According to PET-MAD-S 1.6+D3(BJ) (machine-learned potential), orthorhombic ZrGeTe4 (Cmc2_1, #36) ([001] axis strained uniaxially by -2.4%) has an energy relative to the unstrained cell of 2.993 meV/atom and a uniaxial stress, positive in tension of -1.371 GPa.